First-principles data

r²SCAN+D3(BJ) gives C6H8As2 (P21/c) a computed band gap of 1.21 eV.

SG4 predicts that La3Co2NiSn3 (#189) has a density of states within about 0.2 eV of the Fermi level of 0.672 states/eV per atom.

DFT (r2SCAN) predicts that Pt4SiGe (Pmn21) has a density of 16.02 g/cm³, a mean distance to the nearest neighbour of 2.405 Å, a lattice constant a of 3.676 Å, a lattice constant b of 6.543 Å, a lattice constant c of 7.596 Å and a mean distance from the Pt site to its 13 nearest neighbours of 2.895 Å.

DFT (r2SCAN) gives AgCd2AlSe4 (I-42m) (remark: doubtful) a hole mass (harmonic mean over directions) of 0.462 m_e.

MACE-MPA-0 (machine-learned potential) gives Sc4SbTe2Se (I4/mmm) a bulk modulus of 64 GPa.

PET-OMAD-S (machine-learned potential) gives Ag7Sn (Fmmm) a shear modulus (Hill average) of 28.71 GPa, a Young's modulus (Hill average) of 78.65 GPa, a Poisson's ratio (Hill average) of 0.370, a longitudinal speed of sound in a polycrystal of 3.646 km/s, a transverse speed of sound in a polycrystal of 1.657 km/s and an elastic Debye temperature of 214.8 K.

mBEEF gives Zr2NiGa3 (#166) (at the lattice parameters of Zr2AuGa3) a density of states within about 0.2 eV of the Fermi level of 0.883 states/eV per atom.

PET-OMat-S (machine-learned potential) predicts that Ni2Pd4Au3In3 (#156) has an elastic constant C11 of 190.6 GPa, an elastic constant C12 of 118.6 GPa, an elastic constant C13 of 85.08 GPa, an elastic constant C33 of 183.0 GPa and an elastic constant C44 of 13.74 GPa.